{"compound": "bare θ-TaN(0001), ending in Ta", "system": "surface Ta atom (bonded to H and 3 N, and to C of the adsorbate; level with the adsorbate-free surface's top heavy atom) beside reacted HCOOH (split into CH2O (on Ta) and O (on Ta)), coverage = 1.12/nm2", "method": "PBEsol ΔSCF on r2SCAN+rVV10 geometries", "remark": "its lab check passed, but had no case like this; the surface is metastable, as it has a lower form; other products may be lower", "Ta 4f7/2 binding energy shift relative to the substrate peak [eV]": -0.58}